Simulation summary

Formula & Symmetry & Case & Method & Remark & Sharvin conductance per width GSh/W at a Fermi-level offset of -0.2 eV [G₀/nm] & Sharvin conductance per width GSh/W at a Fermi-level offset of -0.1 eV [G₀/nm] & Sharvin conductance per width GSh/W at a Fermi-level offset of +0.1 eV [G₀/nm] & Sharvin conductance per width GSh/W at a Fermi-level offset of +0.2 eV [G₀/nm] \\
\hline
Rh & Fm-3m & freestanding (111) thin film (t = 1.76 nm), 8-atomic-layer slab, ordered N adsorption on the top side at a coverage of 8 × 10¹⁴ atoms/cm², conduction along [10-1] at 300 K & RPBE on rescaled r2SCAN geometries & not checked against measurements; functionals differ widely on its moments & 35.5 & 36.4 & 33.5 & 32.5 \\